Compound  Symmetry  Method  Imaginary part of the dielectric constant due to interband transitions at 0.5 eV  Imaginary part of the dielectric constant due to interband transitions at 0.75 eV  Imaginary part of the dielectric constant due to interband transitions at 1 eV  Imaginary part of the dielectric constant due to interband transitions at 1.25 eV  Imaginary part of the dielectric constant due to interband transitions at 1.5 eV  Imaginary part of the dielectric constant due to interband transitions at 2 eV
Ca2Zn6Sn  P-3m1  r2SCAN  75  71  60  52  40  19